When SrCaInN [Cmcm] is calculated with SevenNet-l3i5 (machine-learned potential), the shear modulus (Hill average) is 21.35 GPa, the Young's modulus (Hill average) is 53.94 GPa, the Poisson's ratio (Hill average) is 0.264, the longitudinal speed of sound in a polycrystal is 3.888 km/s, the transverse speed of sound in a polycrystal is 2.204 km/s and the elastic Debye temperature is 252.1 K.
When AgAu<sub>2</sub>Pb [Cmc2<sub>1</sub>] is calculated with GGA-PBEsol, the shear modulus (Hill average) is 13.87 GPa, the Young's modulus (Hill average) is 39.56 GPa, the Poisson's ratio (Hill average) is 0.426, the longitudinal speed of sound in a polycrystal is 2.708 km/s, the transverse speed of sound in a polycrystal is 0.971 km/s and the elastic Debye temperature is 121.0 K.
When MoPd<sub>3</sub>Te<sub>2</sub>Se<sub>6</sub> [P1] is calculated with PET-OMAD-S (machine-learned potential), the shear modulus (Hill average) is 24.24 GPa, the Young's modulus (Hill average) is 64.05 GPa, the Poisson's ratio (Hill average) is 0.321, the longitudinal speed of sound in a polycrystal is 3.469 km/s, the transverse speed of sound in a polycrystal is 1.780 km/s and the elastic Debye temperature is 216.2 K.
When Sc<sub>2</sub>SbS [R-3m] is calculated with MACE-MPA-0 (machine-learned potential), the shear modulus (Hill average) is 44.43 GPa, the Young's modulus (Hill average) is 110.0 GPa, the elastic constant C11 is 113.3 GPa, the elastic constant C12 is 32.07 GPa, the elastic constant C13 is 53.52 GPa and the elastic constant C33 is 133.3 GPa.
We ran SevenNet-0 (machine-learned potential) on Hf<sub>3</sub>Ru<sub>4</sub>Sb [R-3m] and found that its shear modulus (Hill average) is 34.35 GPa, its Young's modulus (Hill average) is 97.41 GPa, its elastic constant C11 is 252.2 GPa, its elastic constant C12 is 181.3 GPa, its elastic constant C13 is 162.6 GPa and its elastic constant C33 is 258.4 GPa.
When Sc<sub>4</sub>MnRu [Pmmn] is calculated with PET-OMat-S (machine-learned potential), the shear modulus (Hill average) is 30.51 GPa, the Young's modulus (Hill average) is 79.48 GPa, the Poisson's ratio (Hill average) is 0.302, the longitudinal speed of sound in a polycrystal is 4.758 km/s, the transverse speed of sound in a polycrystal is 2.531 km/s and the elastic Debye temperature is 312.7 K.
We ran PET-OMat-S (machine-learned potential) on Y<sub>2</sub>CoAgO<sub>6</sub> [R-3] and found that its shear modulus (Hill average) is 24.69 GPa, its Young's modulus (Hill average) is 68.46 GPa, its elastic constant C11 is 189.9 GPa, its elastic constant C12 is 129.2 GPa, its elastic constant C13 is 45.41 GPa and its elastic constant C33 is 133.3 GPa.
We ran PET-OMat-S (machine-learned potential) on Ti<sub>5</sub>Cu<sub>3</sub>Al<sub>2</sub> [P3m1] and found that its shear modulus (Hill average) is 22.12 GPa, its Young's modulus (Hill average) is 61.73 GPa, its elastic constant C11 is 107.8 GPa, its elastic constant C12 is 81.28 GPa, its elastic constant C13 is 90.52 GPa and its elastic constant C33 is 184.0 GPa.